Calculated properties

According to rVV10, AtBr₂F (No. 36) has a calculated band gap of 0.94 eV.
According to r2SCAN meta-GGA, Rh5Pt4 (I4/mmm) (+0.75% uniaxial strain along [110]) has a volume of 14.5 Å³/atom.
According to PET-OMat-S (machine-learned potential), BaZnBiSb (No. 139) has a lowest optical phonon at the zone centre (negative if imaginary) of -66.70 cm⁻¹.
At the r2SCAN meta-GGA level, FeNi₅ (No. 123) (biaxial ε_∥ = +3%, (001) plane) shows a net moment of 1.07 μB/atom.